Computed values

With r²SCAN+rVV10, we obtain for a top Hf atom (originally bonded to 4 O and 3 Cl) carrying 1 py (py = pyridine) on chlorinated monoclinic HfO2(-111), with 9.2 Cl per nm² (1.31 nm² cell) (remark: includes the strain of a crowded layer) a Bader atomic charge of Hf of 2.51 e, a Q_Bader(ligands, total) of 0.12 e, an outward movement of the Hf atom of 3.78 Å, a shortest bond distance from the Hf atom to the surface of 2.45 Å and a number of remaining Hf–surface bonds of 3. Calculations on a top Hf atom (originally bonded to already come out onto the surface, 6.3 Å from its site, and has 6 F) carrying 4 C2H5 (the surface has 4 F fewer) on fluorinated m-HfO2(-111) with 18.3 F/nm² (reconstructed surface, 1.31 nm² cell) with r²SCAN+rVV10 (remark: includes a rearrangement of the surface; the surface has many rebuilt forms, and lower ones may exist; the surface is metastable, as it has a lower form) yield a Bader atomic charge of Hf of 2.27 e, a Q_Bader(ligands, total) of -2.15 e, an outward movement of the Hf atom of 1.00 Å, a shortest bond distance from the Hf atom to the surface of 2.49 Å and a number of remaining Hf–surface bonds of 1.